crystal	space group	system	theory	remark	result
Ba2BiO6Ta	R-3	+1% (0001) biaxial strain	PET-MAD-S 1.6 (machine-learned potential)	-	total energy per atom referenced to zero strain 2.191 meV/atom; mean in-plane stress σ_∥ (positive = tensile) 2.251 GPa
Si11Sn	Cm	-1.5% (001) biaxial strain	GFN1-xTB (tight binding)	-	total energy per atom referenced to zero strain 4.290 meV/atom; mean in-plane stress σ_∥ (positive = tensile) -2.043 GPa
Sn2Si4C3Ge3	Cm	+1.2% biaxial strain in the (010) plane	r2SCAN	-	total energy per atom referenced to zero strain 3.623 meV/atom; mean in-plane stress σ_∥ (positive = tensile) 2.834 GPa
Al2K2O7Sb2	P-3m1	+3.6% shear, axes [1-100] and [0001]	PBE+D3	-	total energy per atom referenced to zero strain 0.753 meV/atom; shear stress τ 0.384 GPa
Ge2S5SbSc	-	two-dimensional crystal, biaxially strained in plane by -1%	PBE	-	total energy per atom referenced to zero strain 1.904 meV/atom; mean in-plane 2D stress (positive = tensile) -1.931 N/m
S5SeW3	Cm	+3% (001) biaxial strain	GFN1-xTB (tight binding)	-	total energy per atom referenced to zero strain 21.40 meV/atom; mean in-plane stress σ_∥ (positive = tensile) 6.330 GPa
HfZrTi2Si4	Pm	-1.5% uniaxial strain along [010]	PET-OMAD-S (machine-learned potential)	-	total energy per atom referenced to zero strain 1.987 meV/atom; axial stress under uniaxial loading (tensile positive) -2.700 GPa
Br4CoNi	-	two-dimensional crystal, biaxially strained in plane by +1.5%	PBE	doubtful	total energy per atom referenced to zero strain 2.791 meV/atom; mean in-plane 2D stress (positive = tensile) 0.762 N/m
BaSrTi2O6	P4/mmm	+3% uniaxial strain along [001]	PBEsol	-	total energy per atom referenced to zero strain 8.321 meV/atom; axial stress under uniaxial loading (tensile positive) 7.182 GPa
Ga3In5S3Se5	Pm	+3% (001) biaxial strain	PBE+D3	-	total energy per atom referenced to zero strain 11.90 meV/atom; mean in-plane stress σ_∥ (positive = tensile) 2.143 GPa
MgO4Zn3	P3m1	-2.4% (11-20) biaxial strain	rigid-ion Morse (force field)	-	total energy per atom referenced to zero strain 5.206 meV/atom; mean in-plane stress σ_∥ (positive = tensile) -2.673 GPa
Hf2NbO8Zr	Pmm2	+2% (001) biaxial strain	PET-OMAD-S (machine-learned potential)	-	total energy per atom referenced to zero strain 15.52 meV/atom; mean in-plane stress σ_∥ (positive = tensile) 11.11 GPa
As3Ga4P	Pc	+2% (010) biaxial strain	GFN1-xTB (tight binding)	-	total energy per atom referenced to zero strain 6.788 meV/atom; mean in-plane stress σ_∥ (positive = tensile) 2.266 GPa
Al3AsNP	P3m1	-2.4% [0001] uniaxial strain	PBEsol	-	total energy per atom referenced to zero strain 6.044 meV/atom; axial stress under uniaxial loading (tensile positive) -4.554 GPa
AlH3	Pnnm	+2% uniaxial strain along [100]	SevenNet-0 (machine-learned potential)	-	total energy per atom referenced to zero strain 0.671 meV/atom; axial stress under uniaxial loading (tensile positive) 1.103 GPa
NaYbS2	R-3m	+2% uniaxial strain along [0001], other dimensions held	LAK	4f levels left out	total energy per atom referenced to zero strain 3.081 meV/atom; axial stress under uniaxial loading (tensile positive) 1.698 GPa
Al2AsSb	P3m1	+4.5% [1-100] uniaxial strain	PBE	-	total energy per atom referenced to zero strain 13.99 meV/atom; axial stress under uniaxial loading (tensile positive) 3.676 GPa
CoFeMnSn	F-43m	-2.25% [110] uniaxial strain	PET-OMat-S (machine-learned potential)	-	total energy per atom referenced to zero strain 4.028 meV/atom; axial stress under uniaxial loading (tensile positive) -4.276 GPa
NaSbSeTe	-	two-dimensional crystal, +2.4% uniaxial strain along the shortest lattice vector	RPBE	-	total energy per atom referenced to zero strain 2.461 meV/atom; σ_2D (uniaxial, tensile positive) 1.357 N/m
GeSi3	R3m	-3% (0001) biaxial strain	Tersoff (force field)	-	total energy per atom referenced to zero strain 25.09 meV/atom; mean in-plane stress σ_∥ (positive = tensile) -6.696 GPa
LaLuO6Y2	P3m1	+3% [0001] uniaxial strain	PBE	-	total energy per atom referenced to zero strain 4.279 meV/atom; axial stress under uniaxial loading (tensile positive) 3.399 GPa
MgTaNbO6	P42nm	+0.75% biaxial strain in the (001) plane	PBEsol	-	total energy per atom referenced to zero strain 1.101 meV/atom; mean in-plane stress σ_∥ (positive = tensile) 2.392 GPa
Al4AsSb3	Cm	-1.5% biaxial strain in the (010) plane	PET-OMat-S (machine-learned potential)	-	total energy per atom referenced to zero strain 4.583 meV/atom; mean in-plane stress σ_∥ (positive = tensile) -1.710 GPa
Ca2O4Ru	Cmce	(001) in-plane biaxial strain of +2%, no out-of-plane cell relaxation	PBEsol	doubtful	total energy per atom referenced to zero strain 9.651 meV/atom; mean in-plane stress σ_∥ (positive = tensile) 6.471 GPa